Simulation summary

Cd2Cl6Mg (space group P-31m) | GLLB-SC (remark: doubtful) | mh* (harmonic average over directions): 1.524 m₀
TiHf2Si6 (space group C222), neutral Hf vacancy, 36-atom cell, from the pure elements | SevenNet-0 (machine-learned potential) | defect formation energy: 3.04 eV
AsIn3PSb (space group Cm) | DFT-PBEsol (remark: without LO-TO splitting) | highest-frequency Γ mode without LO–TO splitting: 303 cm⁻¹
Ge5Si2Sn3 (space group R3m), As-for-Ge substitution (AsGe) (site 2 of 5), 20% As | DFT-PBEsol (remark: doubtful) | electronic DOS in a window of about ±0.4 eV centered on the Fermi energy: 0.168 states/eV per atom
CNTi2 (space group Amm2), neutral N vacancy (VN) (site 2 of 3), 24-atom cell, from the pure elements | DFT-PBEsol | defect formation energy: 3.01 eV
CoIrNi6Ge4Si4 (space group Pm) | DFT-r2SCAN (remark: doubtful: it includes the strain energy of another functional's geometry) | enthalpy of mixing ΔH_mix from the Pm end members CoNi3Ge2Si2 and IrNi3Ge2Si2: 0.627 meV atom⁻¹
NaBaGa3P4 (space group P-43m) | DFT-PBE | crystal density: 3.398 g cm⁻³ | mean distance to the closest neighbouring atom: 2.587 Å | lattice parameter a: 6.224 Å | mean separation ⟨d⟩ between gallium and its 4 closest neighbors: 2.636 Å
CoFeNi (space group P3m1), neutral Fe vacancy (VFe), 27-atom cell | DFT-PBE | average nearest-neighbor outward relaxation at the defect site: -0.032 Å | greatest distance moved by any host atom: 0.059 Å
InAlO3 (space group Cm) | LAK (remark: doubtful: it includes the strain energy of another functional's geometry) | formation enthalpy: -2.49 eV atom⁻¹
GeNi2Si (space group Pmn21) | revPBE | electronic DOS in a window of about ±0.2 eV centered on the Fermi energy: 0.311 states/eV per atom
Au2Cs3CuN6Zr3 (space group C222) | DFT-PBEsol | formation enthalpy: -0.46 eV atom⁻¹
Zn4SnGeSi2N8 (space group P1) | DFT (LDA) (remark: doubtful: it includes the strain energy of another functional's geometry) | formation enthalpy: -0.69 eV atom⁻¹
α-Si2W (001) surface, 15.7 Å film | DFT-PBEsol | electronic DOS in a window of about ±0.2 eV centered on the Fermi energy: 0.399 states/eV per atom
CZr, (001)-oriented slab, about 9 Å thick | RPBE | electronic DOS in a window of about ±0.2 eV centered on the Fermi energy: 0.163 states/eV per atom
InAlN2 (space group Pna21), (100) surface, 8.6 Å film | HSE06@PBE | calculated smallest direct gap: 2.134 eV; vs measured: Al0.5In0.5N (alloy, wurtzite, P63mc): optical gap 2.56 eV (film, sputtered on sapphire, degenerate n-type 10^20-10^21 cm-3, Burstein-Moss shifted)
LaPt4In (space group I-4m2), neutral In vacancy, under +1% of biaxial strain in the (001) plane, 24-atom cell | DFT-PBEsol | electronic DOS in a window of about ±0.4 eV centered on the Fermi energy: 0.430 states/eV per atom
As3Ga4In2P3 (space group P3m1), Mg-for-In substitution (MgIn) (next to 4 As), 1 in 6 | PBE+D3(BJ) (remark: doubtful: it includes the strain energy of another functional's geometry) | energy of substitution: -0.44 eV
4H-Ge (space group P63/mmc), neutral Ge vacancy (site 2 of 2), 32-atom cell, from the pure elements | DFT-PBE (remark: doubtful) | defect formation energy: 2.16 eV
C40 CrSi2 (space group P6222) | DFT-PBEsol | calculated largest spacing between adjacent energy levels near the Fermi level: 0.336 eV | calculated energy separation between the highest filled and lowest empty states: 0.336 eV; vs measured: band gap 0.35 eV (C40, single crystal)
BeZn2S2Se (space group Imm2), (010) surface, 16.7 Å film | DFT-PBEsol | surface energy γ: 0.56 J m-2
Ge5N8Si (space group I-4), Sb-for-Ge substitution (SbGe) (site 1 of 2), 1 in 10 | DFT-PBEsol | lattice parameter a: 6.875 Å | c-axis length: 6.736 Å | average bond length at the dopant site (4 nearest neighbors): 2.081 Å | relative change in volume per atom: 3.529 %
AgInTe2 (space group R3m) | DFT-PBEsol | electronic DOS in a window of about ±0.2 eV centered on the Fermi energy: 0.198 states/eV per atom
NiTi2 (space group Fm-3m) | DFT-PBEsol | lattice parameter a: 5.769 Å
rock-salt SSc, P-for-S substitution (PS), 1 in 16 | DFT-r2SCAN | lattice parameter a: 5.225 Å | average bond length at the dopant site (6 nearest neighbors): 2.569 Å | relative change in volume per atom: 0.426 %
Mo4Ta (0001) surface (space group R-3m), 9.1 Å film | DFT-PBEsol | calculated energy band gap: 0.00 eV
ScInN2 (space group P4/mmm) | PET-MAD-S 1.6 (machine-learned potential) | lowest zone-center optical phonon frequency (negative if imaginary): 169.5 cm⁻¹
Cd3HgSTe2Se (space group Cm) | PET-OMat-S+D3(BJ) (machine-learned potential) | G_VRH: 13.25 GPa | Hill-averaged Young's modulus: 35.93 GPa | highest zone-center phonon frequency of the computed cell: 253.3 cm⁻¹ | enthalpy of mixing ΔH_mix from the R3m end members Cd3HgSTe3 and Cd3HgSSe3: 6.151 meV atom⁻¹ | Poisson's ratio (Voigt–Reuss–Hill average): 0.356 | longitudinal sound velocity vl (polycrystalline): 3.114 km s⁻¹
CSnZr2 MAX phase, B-for-C substitution (BC), 1 in 8 | r2SCAN+rVV10 | electronic DOS in a window of about ±0.4 eV centered on the Fermi energy: 0.360 states/eV per atom
AgCuMg (space group Imma) | PET-OMat-S (machine-learned potential) (remark: doubtful: the cell and its end members may not have kept one structure) | enthalpy of mixing ΔH_mix from the Fd-3m end members MgCu2 and MgAg2: 23.36 meV atom⁻¹
As2Be2Ca (11-20) surface (space group P-3m1), 3.9 Å film | HSE06@PBE | calculated energy band gap: 2.78 eV
O8SnW3 (space group Immm) | DFT-PBEsol | calculated energy band gap: 0.00 eV
Fe2P-type GePd2 (10-10) surface, 11.5 Å film | DFT (LDA) | work function: 5.05 eV